{"formula": "diamond cubic Si", "sg": "Fd-3m", "case": "Te on Si's site next to a vacancy of Si, charge -1, spin 1/2, about Cs symmetry, nucleus: Si with 3 Si at 2.36 to 2.40 Å, with the most spin, mean of 2 alike", "xc": "DD-PBE0 on HSE06 geometries", "local spin population from Voronoi analysis [electrons]": 0.223}
{"formula": "4H-SiC", "sg": "P63mc", "case": "interstitial Ti, 4H polytype, charge 0, spin 1, about Cs symmetry, nucleus: Si with 4 C at 1.87 to 1.98 Å and 1 Ti at 2.40 Å, 2.4 Å from the atom with the most spin", "xc": "PBEsol on HSE06 geometries", "remark": "the ground state is unsure", "local spin population from Voronoi analysis [electrons]": 0.047}
{"formula": "baddeleyite-type hafnium oxide", "case": "O vacancy defect (VO), charge -2, spin 1, on the O site with 4 Hf at a mean 2.20 Å, about C1 symmetry, nucleus: Hf with 6 O at 2.05 to 2.29 Å, 3.3 Å from the atom with the most spin", "xc": "r2SCAN on HSE06 geometries", "remark": "the ground state is unsure", "local spin population from Voronoi analysis [electrons]": 0.279}
{"formula": "beta-silicon nitride", "sg": "P63/m, no. 176", "case": "complex of B replacing Si and C replacing N (BSi–CN), charge +1, spin 1/2, on the N site with 3 Si at a mean 1.73 Å, about C1 symmetry, nucleus: C with 1 N at 1.54 Å and 2 Si at 1.88 Å, part of the defect and with the most spin", "xc": "r2SCAN on HSE06 geometries", "local spin population from Voronoi analysis [electrons]": 0.742}
{"formula": "α-quartz silica", "case": "complex of As replacing Si and the O self-interstitial (As_Si–O_i), charge 0, spin 1/2, about C1 symmetry, nucleus: Si with 4 O at 1.61 to 1.62 Å, 3.02 Å from the atom with the most spin", "xc": "DFT-HSE06", "local spin population from Voronoi analysis [electrons]": 0.000}